bare RuAl(110), surface Ru atom (bonded to 6 Al and 4 Ru, and to C and Ru of the adsorbate; 0.1 Å above the adsorbate-free surface's top heavy atom) beside reacted RuCp2 (split into C10H9Ru (on Al and Ru) and H (on Ru)), coverage 1.00 per nm² by PBEsol ΔSCF on r2SCAN+rVV10 geometries (remark: its lab check passed, but had no case like this; other products may be lower) → ΔBE(Ru 3d5/2) vs. the substrate peak 0.14 eV